intermetallic Zr4RhGa (space group I422, tetragonal), neutral V_Rh center, 24-atom supercell, referenced to the pure elements by BLYP (remark: doubtful: it includes the strain energy of another functional's geometry) → E_form 2.22 eV
potassium niobium bismuth oxide (K3Nb2BiO9) (space group P-3m1, trigonal), neutral V_K center (site 2 of 2), 30-atom supercell, referenced to the pure elements by PBEsol → E_form 4.54 eV
CuBaPS4 (space group I-4, tetragonal), neutral V_P center, 28-atom supercell, referenced to the pure elements by LDA → E_form 1.65 eV
Pd6Ba2SiAs (space group R-3m, rhombohedral), neutral Si_Pd center, 30-atom supercell, referenced to the pure elements by r2SCAN → E_form 0.98 eV
barium zirconium tin oxide (Ba2ZrSnO6) (space group P4/mmm, tetragonal), neutral V_O center (next to 2 Zr), 30-atom supercell, referenced to the pure elements by HSE06 (remark: doubtful: it includes the strain energy of another functional's geometry) → E_form 6.84 eV
intermetallic YRuZn2 (space group I4/mmm, tetragonal), neutral V_Ru center, 32-atom supercell, referenced to the pure elements by r²SCAN+rVV10 → E_form 1.24 eV
Ga3Al5P8 (space group Amm2), neutral P interstitial, 32-atom cell, from the pure elements by MACE-MPA-0 (machine-learned potential) → E_form 2.83 eV
lithium aluminum oxide (LiAlO2) (space group I41/amd, tetragonal), neutral V_O center, 40-atom supercell, referenced to the pure elements by vdW-DF-cx (remark: doubtful: it includes the strain energy of another functional's geometry) → E_form 7.32 eV
lanthanum titanium germanide (LaTiGe3) (space group P63/mmc, hexagonal), neutral B_i center, 30-atom supercell, referenced to the pure elements by r2SCAN → E_form 2.71 eV
hafnium tantalum niobium carbide (Hf2TaNbC4) (space group R-3m, rhombohedral), neutral V_Hf center, 32-atom supercell, referenced to the pure elements by optB88-vdW (remark: doubtful: it includes the strain energy of another functional's geometry) → E_form 6.59 eV
intermetallic AgCu8In3 (space group Cm, monoclinic), neutral V_Cu center (site 2 of 4), 36-atom supercell, referenced to the pure elements by r2SCAN → E_form 0.91 eV
intermetallic YPd3Au4 (space group C2/m, monoclinic), neutral Y_i center, 32-atom supercell, referenced to the pure elements by r²SCAN+SOC (remark: doubtful: it includes the strain energy of another functional's geometry) → E_form -1.49 eV
Ca2ZrPd9 (space group P4/mmm), neutral Zr-on-Ca antisite, 24-atom cell, from the pure elements by HSE06 (remark: doubtful: it includes the strain energy of another functional's geometry) → E_form -1.55 eV
calcium indium titanium oxide (CaIn2TiO6) (space group R3, rhombohedral), neutral V_Ti center, 40-atom supercell, referenced to the pure elements by r2SCAN → E_form 16.28 eV
anticotunnite Li2S, neutral V_Li center (4-fold site), 48-atom cell, Li-rich growth conditions by WC (remark: doubtful: it includes the strain energy of another functional's geometry) → E_form 3.14 eV
intermetallic BaAg3In4 (space group P4/mmm, tetragonal), neutral V_In center, 32-atom supercell, referenced to the pure elements by PBEsol → E_form 1.23 eV
intermetallic MgY2Sn9 (space group P4/mmm, tetragonal), neutral H_i center, 24-atom supercell, referenced to the pure elements by PBEsol → E_form 0.57 eV
barium gallium silicide (Ba2Ga3Si) (space group Fmmm, orthorhombic), neutral Ga_Si center, 24-atom supercell, referenced to the pure elements by r2SCAN → E_form 0.08 eV
Zn5MgS4Se2 (space group Cm, monoclinic), neutral Se_Zn center (site 5 of 5), 24-atom supercell, referenced to the pure elements by HSE06 (remark: doubtful: it includes the strain energy of another functional's geometry) → E_form 4.32 eV
intermetallic Ta8W (space group I4/mmm, tetragonal), neutral W_Ta center (14-fold site), 27-atom cell, W-rich growth conditions by HSE06 (remark: doubtful: it includes the strain energy of another functional's geometry) → E_form -0.09 eV
CaInN (space group P4/nmm), neutral Ca vacancy, 24-atom cell, from the pure elements by PBEsol → E_form 5.21 eV
intermetallic PtAgCu3 (space group I4mm, tetragonal), neutral H_i center, 25-atom supercell, referenced to the pure elements by r²SCAN+SOC (remark: doubtful: it includes the strain energy of another functional's geometry) → E_form 0.26 eV
calcium rhodium phosphide (CaRh4P3) (space group P4/mmm, tetragonal), neutral V_P center (8-fold site), 32-atom supercell, referenced to the pure elements by r2SCAN → E_form 3.24 eV
intermetallic FePt2Ni5 (space group Cmmm, orthorhombic), neutral Pt_Ni center (site 1 of 3), 32-atom supercell, referenced to the pure elements by PET-OMat-S (machine-learned potential) → E_form -0.03 eV
potassium bismuth selenide (KBiSe2) (space group R3m, rhombohedral), neutral V_Se center (site 2 of 2), 28-atom supercell, referenced to the pure elements by vdW-DF2 → E_form 2.09 eV
Mg2CdZnTe4 (space group R3m), neutral Te-on-Cd antisite, 32-atom cell, from the pure elements by r2SCAN → E_form 2.69 eV
Cs4HCl2Br (space group P2/m, monoclinic), neutral V_Cs center (next to 2 Br, 3 Cl and 1 H), 32-atom supercell, referenced to the pure elements by r2SCAN → E_form 3.58 eV
tantalum niobium vanadium carbide (Ta3Nb2VC6) (space group C2/m, monoclinic), neutral Vac_C center (site 2 of 2), 36-atom supercell, referenced to the pure elements by r²SCAN+SOC → E_form 0.46 eV
AgMn3N (space group P-4m2, tetragonal), neutral antisite N on the Ag sublattice, 30-atom cell, from the pure elements by HSE06 (remark: doubtful: it includes the strain energy of another functional's geometry) → E_form 1.34 eV
intermetallic Co3Cu3Al8 (space group P-1, triclinic), neutral V_Cu center (10-fold site), 28-atom supercell, referenced to the pure elements by PBEsol (remark: doubtful: it relaxed to a cell whose proportions differ from the given one's by over 8%) → E_form 1.04 eV
V4ZnC2S (space group P-6m2), neutral Zn-on-C antisite, 32-atom cell, from the pure elements by HSE06 (remark: doubtful: it includes the strain energy of another functional's geometry) → E_form 4.96 eV
Pt3Y8PSe4 (space group R-3m, rhombohedral), neutral P_Pt center, 32-atom supercell, referenced to the pure elements by optPBE-vdW (remark: doubtful: it includes the strain energy of another functional's geometry) → E_form -1.37 eV